First-principles data

wurtzite ZnO (P63mc), Cd on Zn's site, neutral
functional: HSE06
on-site force constant of Cd (softest direction): 10.8 eV/Å²
on-site force constant of Cd (intermediate direction): 11.9 eV/Å²
on-site force constant of Cd (stiffest direction): 11.9 eV/Å²

wurtzite GaN (P63mc), Cd on Ga's site, charge -1
functional: r2SCAN
on-site force constant of Cd (softest direction): 12.8 eV/Å²
on-site force constant of Cd (intermediate direction): 12.8 eV/Å²
on-site force constant of Cd (stiffest direction): 12.9 eV/Å²